{"formula": "amorphous InGaZnO4 of low density (4.75 g/cm³)", "case": "O atom (bonded to 2 In and 1 Zn at 1.91 to 2.10 Å), defect-free, quenched sample 8", "xc": "HSE06 on r2SCAN geometries", "remark": "such values missed their lab check; a learned potential made the glass", "C_Q(¹⁷O) [MHz]": 3.91}